r2SCAN+rVV10 run on NaCrGeS3 [P21/m] finished: effective hole mass for density of states calculations = 1.9 m_0, 300 K effective density of valence-band states NV = 6.8e+19 cm^-3, splitting between the top valence band and the next same-spin band = 0.18 eV
r2SCAN+rVV10 run on Sb₂OSeS [C2/m] finished: effective hole mass for density of states calculations = 2.5 m_0, 300 K effective density of valence-band states NV = 1e+20 cm^-3, energy offset between the first and second valence bands = 0.02 eV
r2SCAN+rVV10 run on CdCaCl₄ [P2/m] finished: effective hole mass for density of states calculations = 7.9 m_0, 300 K effective density of valence-band states NV = 5.6e+20 cm^-3, energy offset between the first and second valence bands = 0.00 eV
r2SCAN+rVV10 run on C₄H₆FO₆Tb [C2/m] finished: effective hole mass for density of states calculations = 10 m_0, 300 K effective density of valence-band states NV = 8.5e+20 cm^-3, energy offset between the first and second valence bands = 0.00 eV
r2SCAN+rVV10 run on C₇H₇MgNO₆ [C2/c] finished: effective hole mass for density of states calculations = 7.7 m_0, 300 K effective density of valence-band states NV = 5.4e+20 cm^-3, energy offset between the first and second valence bands = 0.00 eV
r2SCAN+rVV10 run on InSe3 [P1] finished: effective hole mass for density of states calculations = 3.3 m_0, 300 K effective density of valence-band states NV = 1.5e+20 cm^-3, energy offset between the first and second valence bands = 0.65 eV
r2SCAN+rVV10 run on alpha-Tl₂TeO₃ [Pban] finished: effective hole mass for density of states calculations = 1.4 m_0, 300 K effective density of valence-band states NV = 4.1e+19 cm^-3, energy offset between the first and second valence bands = 0.02 eV
r2SCAN+rVV10 run on Al₂GaTe₃ [C2/m] finished: effective hole mass for density of states calculations = 1.7 m_0, 300 K effective density of valence-band states NV = 5.6e+19 cm^-3, energy offset between the first and second valence bands = 0.08 eV
r2SCAN+rVV10 run on Tc₃Se₄Cl [P1̄] finished: effective hole mass for density of states calculations = 0.67 m_0, 300 K effective density of valence-band states NV = 1.4e+19 cm^-3, energy offset between the first and second valence bands = 0.10 eV
r2SCAN+U+rVV10 run on FeSi₂O₆ [C2/c] finished: effective hole mass for density of states calculations = 6.7 m_0, 300 K effective density of valence-band states NV = 4.4e+20 cm^-3, splitting between the top valence band and the next same-spin band = 0.00 eV
r2SCAN+rVV10 run on TiTeSe₄ [P2/m] finished: effective hole mass for density of states calculations = 0.23 m_0, 300 K effective density of valence-band states NV = 2.9e+18 cm^-3, energy offset between the first and second valence bands = 0.55 eV
r2SCAN+rVV10 run on AuAsTe₂ [P2] finished: effective hole mass for density of states calculations = 0.44 m_0, 300 K effective density of valence-band states NV = 7.2e+18 cm^-3, energy offset between the first and second valence bands = 0.71 eV
r2SCAN+rVV10 run on Sn₂O(C₄O₄)·H₂O [C2/m] finished: effective hole mass for density of states calculations = 1.4 m_0, 300 K effective density of valence-band states NV = 4.3e+19 cm^-3, energy offset between the first and second valence bands = 0.42 eV
r2SCAN+rVV10 run on C₆H₆NNaO₃S [P2₁/c] finished: effective hole mass for density of states calculations = 10 m_0, 300 K effective density of valence-band states NV = 8.4e+20 cm^-3, energy offset between the first and second valence bands = 0.00 eV
r2SCAN+U+rVV10 run on Co₅Te₄O₁₂Cl₂ [C2/c] finished: effective hole mass for density of states calculations = 9.9 m_0, 300 K effective density of valence-band states NV = 7.8e+20 cm^-3, splitting between the top valence band and the next same-spin band = 0.00 eV
r2SCAN+U+rVV10 run on VCl₃ [P1̄] finished: effective hole mass for density of states calculations = 13 m_0, 300 K effective density of valence-band states NV = 1.2e+21 cm^-3, splitting between the top valence band and the next same-spin band = 0.00 eV
r2SCAN+rVV10 run on Cd2I3Br [Pmm2] finished: effective hole mass for density of states calculations = 2.8 m_0, 300 K effective density of valence-band states NV = 1.2e+20 cm^-3, energy offset between the first and second valence bands = 0.03 eV
r2SCAN+rVV10 run on C₃H₅KN₄O₃S [P2₁/c] finished: effective hole mass for density of states calculations = 11 m_0, 300 K effective density of valence-band states NV = 8.6e+20 cm^-3, energy offset between the first and second valence bands = 0.00 eV
r2SCAN+rVV10 run on Pb2HgCrO6 [P-1] finished: effective hole mass for density of states calculations = 3.0 m_0, 300 K effective density of valence-band states NV = 1.3e+20 cm^-3, energy offset between the first and second valence bands = 0.11 eV
r2SCAN+rVV10 run on CuTe₂Br [P2₁/c] finished: effective hole mass for density of states calculations = 3.9 m_0, 300 K effective density of valence-band states NV = 1.9e+20 cm^-3, energy offset between the first and second valence bands = 0.00 eV
r2SCAN+rVV10 run on TeSe₂ [P1] finished: effective hole mass for density of states calculations = 1.9 m_0, 300 K effective density of valence-band states NV = 6.8e+19 cm^-3, energy offset between the first and second valence bands = 0.17 eV
r2SCAN+rVV10 run on C₁₂H₁₂BIN₈Pb [P1̄] finished: effective hole mass for density of states calculations = 6.1 m_0, 300 K effective density of valence-band states NV = 3.8e+20 cm^-3, energy offset between the first and second valence bands = 0.00 eV
r2SCAN+rVV10 run on ScCuSb₂S₅ [Cmc2₁] finished: effective hole mass for density of states calculations = 1.6 m_0, 300 K effective density of valence-band states NV = 5e+19 cm^-3, energy offset between the first and second valence bands = 0.05 eV
r2SCAN+rVV10 run on ScGdS₂I₂ [Pmm2] finished: effective hole mass for density of states calculations = 0.90 m_0, 300 K effective density of valence-band states NV = 2.1e+19 cm^-3, splitting between the top valence band and the next same-spin band = 0.10 eV